First-principles data

BiAsO4 (P21/c) was studied in a fit to the RPA's screening (on r2SCAN's bands), where its inverse range of the dielectric screening equals 1.35 Å⁻¹. Within a fit to the RPA's screening (on r2SCAN's bands), Be$_{4}$CdTe$_{5}$ (I$\bar{4}$, no. 82) is found to have an inverse range of the dielectric screening of 1.20 Å⁻¹. monoclinic calcium dicarbide-III was studied in a fit to the RPA's screening (on r2SCAN's bands), where its inverse range of the dielectric screening equals 1.34 Å⁻¹. Within a fit to the RPA's screening (on r2SCAN's bands), RhPtLiO$_{4}$ (P2$_{1}$/m, no. 11) is found to have an inverse range of the dielectric screening of 1.38 Å⁻¹. Bi$_{2}$SiO$_{5}$ (bismuth metasilicate) (Cmc2$_{1}$, no. 36) was studied in a fit to the RPA's screening (on r2SCAN's bands), where its inverse range of the dielectric screening equals 1.35 Å⁻¹. Within a fit to the RPA's screening (on r2SCAN's bands), α-dimagnesium diphosphate is found to have an inverse range of the dielectric screening of 1.45 Å⁻¹. Within a fit to the RPA's screening (on r2SCAN's bands), AlTe (aluminium monotelluride) (C2/m, no. 12) is found to have an inverse range of the dielectric screening of 1.12 Å⁻¹. SiTe$_{2}$ (silicon ditelluride) (I$\bar{4}$2d, no. 122) was studied in a fit to the RPA's screening (on r2SCAN's bands), where its inverse range of the dielectric screening equals 1.15 Å⁻¹. BeZnO$_{2}$ (I$\bar{4}$2d, no. 122) was studied in a fit to the RPA's screening (on r2SCAN's bands), where its inverse range of the dielectric screening equals 1.49 Å⁻¹. Within a fit to the RPA's screening (on r2SCAN's bands), Mo$_{6}$AcLiSe$_{6}$S$_{2}$ (P$\bar{1}$, no. 2) is found to have an inverse range of the dielectric screening of 1.33 Å⁻¹. Within a fit to the RPA's screening (on r2SCAN's bands), Ag$_{2}$Sr$_{2}$SeSF$_{2}$ (R3m, no. 160) is found to have an inverse range of the dielectric screening of 1.30 Å⁻¹. AlCuSi$_{2}$N$_{4}$ (I$\bar{4}$, no. 82) was studied in a fit to the RPA's screening (on r2SCAN's bands), where its inverse range of the dielectric screening equals 1.45 Å⁻¹. NbCsSBr$_{4}$ (C2, no. 5) was studied in a fit to the RPA's screening (on r2SCAN's bands), where its inverse range of the dielectric screening equals 1.19 Å⁻¹. Ta$_{3}$TiCd$_{3}$TlO$_{14}$ (R$\bar{3}$m, no. 166) was studied in a fit to the RPA's screening (on r2SCAN's bands), where its inverse range of the dielectric screening equals 1.39 Å⁻¹. ScSBr (Pmmn, no. 59) was studied in a fit to the RPA's screening (on r2SCAN's bands), where its inverse range of the dielectric screening equals 1.23 Å⁻¹. Al$_{2}$CuLiS$_{4}$ (Pc, no. 7) was studied in a fit to the RPA's screening (on r2SCAN's bands), where its inverse range of the dielectric screening equals 1.25 Å⁻¹. SnCd$_{8}$Hg$_{4}$Mg$_{3}$S$_{16}$ (Pm, no. 6) was studied in a fit to the RPA's screening (on r2SCAN's bands), where its inverse range of the dielectric screening equals 1.21 Å⁻¹. Sn$_{2}$AgNa$_{3}$S$_{6}$ (C2/m, no. 12) was studied in a fit to the RPA's screening (on r2SCAN's bands), where its inverse range of the dielectric screening equals 1.25 Å⁻¹. CdRbBrCl$_{2}$ (P4/mbm, no. 127) was studied in a fit to the RPA's screening (on r2SCAN's bands), where its inverse range of the dielectric screening equals 1.24 Å⁻¹. zinc aluminate spinel was studied in a fit to the RPA's screening (on r2SCAN's bands), where its inverse range of the dielectric screening equals 1.49 Å⁻¹. Ag$_{2}$KSbS$_{4}$ (I$\bar{4}$2m, no. 121) was studied in a fit to the RPA's screening (on r2SCAN's bands), where its inverse range of the dielectric screening equals 1.23 Å⁻¹. Within a fit to the RPA's screening (on r2SCAN's bands), Ga$_{2}$ZnGeP$_{4}$ (I$\bar{4}$2m, no. 121) is found to have an inverse range of the dielectric screening of 1.24 Å⁻¹. Within a fit to the RPA's screening (on r2SCAN's bands), wurtzite magnesium telluride is found to have an inverse range of the dielectric screening of 1.09 Å⁻¹. MgBi$_{4}$O$_{9}$ (P2/c, no. 13) was studied in a fit to the RPA's screening (on r2SCAN's bands), where its inverse range of the dielectric screening equals 1.31 Å⁻¹.